First-principles data

At the DFT (PBEsol) level, La2GaTe (R-3m) (remark: without LO-TO splitting) shows a maximum zone-center phonon frequency (no LO-TO splitting) of 159 cm⁻¹.